When the loss of one O atom from adsorbed IrO3 to the Ir(111) surface, leaving IrO2* and O* is calculated with rev-vdW-DF2, the Ir-O distance in the transition state (breaking bond) is 2.27 Å, the magnitude of the transition state's imaginary frequency (rigid slab) is 226 cm-1, the net Bader charge on the adsorbate in the transition state is -0.93 e and the zero-point correction to the forward barrier is -0.03 eV.